Simulation summary

Ni4GeSi3 [P21], at 6 GPa
functional: DFT (PBE)
density of states within about 0.4 eV of the Fermi energy: 0.302 states/eV per atom